Calculated properties

- pristine (111) facet of Pt, ordered monolayer of the carboxylic acid C19H38O2 (R-COOH → RCOO* + ½ H2, R = octadecyl), coverage 4.28 molecules nm⁻², 2 per surface cell: BEEF-vdW on rev-vdW-DF2 geometries (remark: this kind of calculation missed its lab check; such changes were mostly too negative) change in work function after coating (Δφ) -1.83 eV
- pristine (111) facet of Ni, ordered monolayer of the sulfonic acid C4H10O3S (R-SO3H → RSO3* + ½ H2, R = butyl), coverage 3.21 molecules nm⁻², 1 per surface cell: rev-vdW-DF2 (remark: this kind of calculation missed its lab check; such changes were mostly too negative) change in work function after coating (Δφ) -0.08 eV
- bare Al(111), ordered monolayer of the carboxylic acid C12H24O2 (R-COOH → RCOO* + ½ H2, R = undecyl), 3.63 molecules per nm², 1 per cell: BEEF-vdW on rev-vdW-DF2 geometries (remark: this kind of calculation missed its lab check; such changes were mostly too negative; a thicker slab binds a little more weakly) change in work function after coating (Δφ) -1.29 eV
- pristine (110) facet of Ta, ordered monolayer of the sulfonic acid C4H10O3S (R-SO3H → RSO3* + ½ H2, R = butyl), coverage 4.35 molecules nm⁻², 1 per surface cell: rev-vdW-DF2 (remark: this kind of calculation missed its lab check; such changes were mostly too negative; its size may be too small, as electrons can leak through the layer) change in work function after coating (Δφ) -3.45 eV
- bare α-Al2O3(0001), ordered monolayer of the carboxylic acid C5H10O2 (R-COOH → RCOO* + H*, R = butyl, H* on a surface anion), 3.41 molecules per nm², 2 per cell: optB88-vdW on rev-vdW-DF2 geometries (remark: this kind of calculation missed its lab check; such changes were mostly too negative) change in work function after coating, taken as the vacuum-level step with band bending neglected -0.70 eV